Computed values

1. Hg3PI3 (Pm): r2SCAN+rVV10 density ρ 7.16 g/cm³, decomposition energy ΔE_d (compound minus competing phases) 47 meV atom⁻¹, atomisation energy per atom 1.67 eV/atom
2. orthorhombic Ag2BaS4Sn (I222, #23): HSE06 computed E_gap 1.44 eV [experiment: band gap 1.88 eV (orthorhombic, single crystal)]
3. monoclinic BaCuS2 (P2_1/c, #14): r2SCAN density ρ 4.85 g/cm³, atomisation energy per atom 4.21 eV/atom
4. monoclinic K2MoO4 (C2/m, #12): an optimally tuned hybrid (PBE-based) tuned short-range exact-exchange mixing parameter 28.3 %, WF spread Ω for the orbital used to tune the hybrid 3.00 Å²